Computed values

According to r2SCAN, trigonal Zr3NbAl2C2 (P3m1) has a ⟨q_Bader⟩(Zr) of 1.55 e, a ⟨q_Bader⟩(Nb) of 1.09 e, a ⟨q_Bader⟩(Al) of -0.77 e and a ⟨q_Bader⟩(C) of -2.09 e.

At the r2SCAN level, orthorhombic Y12Ni5Sn (Immm) shows a ⟨q_Bader⟩(Y) of 1.09 e, a ⟨q_Bader⟩(Ni) of -2.12 e and a ⟨q_Bader⟩(Sn) of -2.43 e.

At the r2SCAN level, CaMgPt2Al (I-4m2) shows a ⟨q_Bader⟩(Ca) of 1.46 e, a ⟨q_Bader⟩(Mg) of 1.58 e, a ⟨q_Bader⟩(Pt) of -2.38 e and a ⟨q_Bader⟩(Al) of 1.74 e.

According to r2SCAN, trigonal Cs3SrZn2F9 (P-3m1) has a ⟨q_Bader⟩(Cs) of 0.91 e, a ⟨q_Bader⟩(Sr) of 1.70 e, a ⟨q_Bader⟩(Zn) of 1.51 e and a ⟨q_Bader⟩(F) of -0.83 e.

At the r2SCAN+rVV10 level, K2Na3I5 (C2/m) shows a ⟨q_Bader⟩(K) of 0.84 e, a ⟨q_Bader⟩(Na) of 0.86 e and a ⟨q_Bader⟩(I) of -0.85 e.

According to r2SCAN+rVV10, orthorhombic Cs2RbInP2 (Ibam) has a ⟨q_Bader⟩(Cs) of 0.70 e, a ⟨q_Bader⟩(Rb) of 0.71 e, a ⟨q_Bader⟩(In) of 0.77 e and a ⟨q_Bader⟩(P) of -1.44 e.

At the r2SCAN level, orthorhombic BaAu10In2 (Fmmm) shows a ⟨q_Bader⟩(Ba) of 1.40 e, a ⟨q_Bader⟩(Au) of -0.29 e and a ⟨q_Bader⟩(In) of 0.75 e.

At the r2SCAN level, rhombohedral RbCdF3 (R-3c) shows a ⟨q_Bader⟩(Rb) of 0.91 e, a ⟨q_Bader⟩(Cd) of 1.49 e and a ⟨q_Bader⟩(F) of -0.80 e.

At the r2SCAN level, cubic MgRh2Ga (Fm-3m) shows a ⟨q_Bader⟩(Mg) of 1.60 e, a ⟨q_Bader⟩(Rh) of -1.03 e and a ⟨q_Bader⟩(Ga) of 0.45 e.

At the r2SCAN level, tetragonal AcAg4Cd2 (I4/mmm) shows a ⟨q_Bader⟩(Ac) of 1.68 e, a ⟨q_Bader⟩(Ag) of -0.48 e and a ⟨q_Bader⟩(Cd) of 0.12 e.

At the r2SCAN+rVV10 level, orthorhombic Cr2S2BrCl (Pmm2) shows a ⟨q_Bader⟩(Cr) of 1.46 e, a ⟨q_Bader⟩(S) of -0.90 e, a ⟨q_Bader⟩(Br) of -0.51 e and a ⟨q_Bader⟩(Cl) of -0.60 e.

According to r2SCAN, tetragonal LaCu2Ge2 (P4/nmm) has a ⟨q_Bader⟩(La) of 1.54 e, a ⟨q_Bader⟩(Cu) of -0.26 e and a ⟨q_Bader⟩(Ge) of -0.51 e.

According to r2SCAN, orthorhombic Sc5Zr5Sb6 (Amm2) has a ⟨q_Bader⟩(Sc) of 1.37 e, a ⟨q_Bader⟩(Zr) of 0.94 e and a ⟨q_Bader⟩(Sb) of -1.92 e.

According to r2SCAN, monoclinic Na6CdGe2 (C2/m) has a ⟨q_Bader⟩(Na) of 0.75 e, a ⟨q_Bader⟩(Cd) of -0.62 e and a ⟨q_Bader⟩(Ge) of -1.95 e.

According to r2SCAN+U, Rb3BaPu2O9 (Cm) has a ⟨q_Bader⟩(Rb) of 0.87 e, a ⟨q_Bader⟩(Ba) of 1.61 e, a ⟨q_Bader⟩(Pu) of 2.69 e and a ⟨q_Bader⟩(O) of -1.07 e.

According to r2SCAN, monoclinic Pd2PtAg2Au2 (C2/m) has a ⟨q_Bader⟩(Pd) of 0.01 e, a ⟨q_Bader⟩(Pt) of -0.26 e, a ⟨q_Bader⟩(Ag) of 0.25 e and a ⟨q_Bader⟩(Au) of -0.13 e.

At the r2SCAN level, hexagonal Ca2IrO4 (P-62m) shows a ⟨q_Bader⟩(Ca) of 1.56 e, a ⟨q_Bader⟩(Ir) of 1.66 e and a ⟨q_Bader⟩(O) of -1.19 e.

According to r2SCAN+U, monoclinic MgCoP2O7 (C2) has a ⟨q_Bader⟩(Mg) of 1.79 e, a ⟨q_Bader⟩(Co) of 1.50 e, a ⟨q_Bader⟩(P) of 3.91 e and a ⟨q_Bader⟩(O) of -1.59 e.

According to r2SCAN, Y6Mg5Ag (Cmmm) has a ⟨q_Bader⟩(Y) of 1.12 e, a ⟨q_Bader⟩(Mg) of -0.90 e and a ⟨q_Bader⟩(Ag) of -2.21 e.

According to r2SCAN+rVV10, tetragonal (NH4)2ReI6 (P4/mnc) has a ⟨q_Bader⟩(N) of -1.13 e, a ⟨q_Bader⟩(H) of 0.48 e, a ⟨q_Bader⟩(Re) of 1.02 e and a ⟨q_Bader⟩(I) of -0.44 e.

At the r2SCAN+U+rVV10 level, trigonal CsCr2Cl6 (P-31m) shows a ⟨q_Bader⟩(Cs) of 0.90 e, a ⟨q_Bader⟩(Cr) of 1.55 e and a ⟨q_Bader⟩(Cl) of -0.67 e.

At the r2SCAN level, monoclinic CaPtZn11 (C2/m) shows a ⟨q_Bader⟩(Ca) of 1.38 e, a ⟨q_Bader⟩(Pt) of -1.27 e and a ⟨q_Bader⟩(Zn) of -0.01 e.

At the r2SCAN+rVV10 level, C3H10CdNO7P (Cc) shows a ⟨q_Bader⟩(N) of -1.12 e, a ⟨q_Bader⟩(H) of 0.39 e, a ⟨q_Bader⟩(Cd) of 1.43 e, a ⟨q_Bader⟩(C) of 0.56 e, a ⟨q_Bader⟩(P) of 3.69 e and a ⟨q_Bader⟩(O) of -1.37 e.

At the r2SCAN level, tetragonal Hf2CoRh (P4/mmm) shows a ⟨q_Bader⟩(Hf) of 1.49 e, a ⟨q_Bader⟩(Co) of -1.11 e and a ⟨q_Bader⟩(Rh) of -1.87 e.